DFT results

ωB97X-D3(BJ) gives the protolytic elimination of HBr from W(OH)₂Br₃ + H₂O to form W(OH)₃Br₂ in the gas phase a W-Br distance (reacting bond in the first reactant) of 2.43 Å, a W-Br Mayer bond order (reacting bond in the first reactant) of 1.08, a Hirshfeld charge on the W in the first reactant of 0.59 e, a H-O distance (reacting bond in the second reactant) of 0.96 Å and a H-O Mayer bond order (reacting bond in the second reactant) of 1.00.
PBEsol ΔSCF on r2SCAN+rVV10 geometries gives a surface Si atom (bonded to O and 2 C, and to O of the adsorbate; 1.4 Å below the adsorbate-free surface's top heavy atom) beside reacted SO2 (turned into CH3O2S (with CH3 from the slab, on Si)) on silylated SiO₂ (α-cristobalite, (101) face) with 2.4 –OSi(CH₃)₃ and 2.4 residual OH per nm² (adsorbed at a surface density of 0.61 × 10¹⁴ per cm²) (remark: its lab check passed, but had no case like this; one of several forms of this termination; other products may be lower) a core-level Si 2p3/2 binding energy (from the vacuum level of the adsorbate-free surface, calibrated to one measured line) of 106.33 eV and a core-level Si 2p3/2 binding-energy shift (relative to the substrate's own line) of -1.25 eV.
harmonic transition-state theory on RPBE//rev-vdW-DF2 predicts that dissociation of CO from adsorbed Ir(acac)(CO)₂, leaving Ir(acac)(CO)* and CO*, on Ir(211) with 2.2 Si per nm² precovered (1.82 nm² cell, acac: acetylacetonate) (remark: may be too fast, as any rise to the separated fragments isn't counted) has a log10 of the forward rate constant in s⁻¹ (200 °C) of 13.0, a log10 of the forward rate constant in s⁻¹ (300 °C) of 13.1, a log10 of the forward rate constant in s⁻¹ (400 °C) of 13.1 and a log10 of the reaction probability per collision from the gas (300 °C) of 0.0.
PBEsol predicts that the band of the Hf-Cl stretch of Cl bonded to Hf (mixed with the Cu-O stretch of O bonded to three Cu and Hf; one mode per cell) at the reacting site after the step HfCl4 → HfCl3* + Cl* on bare Cu₂O(111) surface with no adsorbates (lateral cell size 1.2 nm²) (remark: such values missed their lab check in r2SCAN+rVV10; another termination may be more stable; the product may have lower forms; less sure, as it couples to atoms that were held) has a harmonic wavenumber of 369 cm-1.
PBE0-D3(BJ)/SMD//B3LYP-D4 predicts that the aqueous cleavage of the Ge-O bond of Ge(OH)3-OH by HF (3 further explicit waters, etchant at 1 mol/L, associative path) (remark: this method missed its lab check) has a Gibbs energy of the reactant complex relative to the separated reactants (25 °C) of 11.3 kJ/mol, a Gibbs energy of the second intermediate relative to the separated reactants (adduct, 25 °C) of 6.6 kJ/mol and a Gibbs energy of the product complex relative to the separated reactants (25 °C) of 6.9 kJ/mol.
harmonic transition-state theory on optB88-vdW//rev-vdW-DF2 predicts that the reaction Si2H6* → SiH3SiH2* + H* on Si-terminated C54-TiSi2(111) precovered with 1.7 C6H6 per nm² (1.82 nm² cell) (remark: the same calculation in rev-vdW-DF2 missed its lab check on clean surfaces' barriers) has a log10 of the backward rate constant in s⁻¹ (300 °C, per site at unit coverages) of 9.9 and a log10 of the reaction probability per collision from the gas (300 °C, if the layer doesn't block it) of 0.0.
HSE06 on r2SCAN+rVV10 geometries gives zinc blende AlN with Mg on 6.25% of the cation sites and compensating vacancies on 2.08% of the N sites (stress-free, one quasi-random Al45Mg3N47 cell) (remark: not checked against measurements) an energy relative to the wurtzite phase of 50.1 meV per formula unit.
PBEsol predicts that the close-packed B-type step (triangular microfacet) on the (111) surface of Pt in #225 (vicinal (331), 5.6 Å terraces, step height 1 ML, no reconstruction, Pt site with CN = 11 for r_cut = 3.32 Å) has an outward displacement from the bulk site (normal to the vicinal surface) of 0.12 Å, a mean change in its bond lengths from the bulk of 0.0 % and a centre of its occupied d states (relative to the Fermi level) of -3.22 eV.
r2SCAN+rVV10 gives an MFM capacitor at V = 0 (film: Pca21 Hf₀.₅Zr₀.₅O₂ (001), both electrodes: RuO₂ (100) with O termination) (8 cation planes thick, ordered alloy, rutile RuO2 strained to fit the film, abrupt single-domain model, polarization counted from cubic fluorite, with 1/2 O removed and 1/2 N added for each outermost cation at its top interface, polarized away from the top interface, at the interface that the polarization points away from) (remark: not checked against measurements; an electrode reconstructed) an areal density of N-N bonds of 1.3 per nm², a shortest length of N-N bonds of 1.22 Å and a mean length of N-N bonds of 1.22 Å.
r2SCAN predicts that Mn at the Σ13 (431)[1̄11] symmetric tilt grain boundary in bcc Mo (solute swapped for a Mo atom 2.9 Å from the plane of the boundary, one per 1.01 nm² of boundary area) (remark: this method missed its lab check) has a segregation energy from a substitutional site in bulk Mo (negative if bound) of 0.00 eV.
r2SCAN predicts that Co at the Σ = 9 (221)[11̄0] symmetric tilt grain boundary in fcc Rh (solute coverage 1.15 atoms/nm²) (remark: this method missed its lab check) has a segregation energy from its most stable site in bulk Rh (negative if bound) (most stable site) of -0.09 eV.
r2SCAN gives one impact of a neutral 5 eV H atom on HfO₂(1̄11) (monoclinic, clean surface) (perpendicular impact, aimed 0.80 Å laterally from an O atom 1.2 Å beneath the top and 1.59 Å from a Hf atom 1.2 Å beneath the top, 0 K slab, at the instant of greatest force on the projectile) (remark: not checked against measurements; one trajectory, not a mean) a potential energy (relative to the slab at rest and the projectile far away) of 4.12 eV.